Calculated properties

r2SCAN meta-GGA run on BeLuKS3 in Cmcm finished: mean Bader charge (K) = 0.84 e, mean Bader charge (Lu) = 1.99 e, mean Bader charge (Be) = 1.67 e, mean Bader charge (S) = -1.50 e
r2SCAN meta-GGA run on Sn2ZnTm in P4/nmm finished: states at Fermi level with spin-orbit coupling = 0.39 per eV per atom